Calculated properties

monoclinic Nb3Cu2Al4 (C2/m, No. 12) | r2SCAN | mean distance between the niobium site and the 14 closest atoms: 2.877 angstrom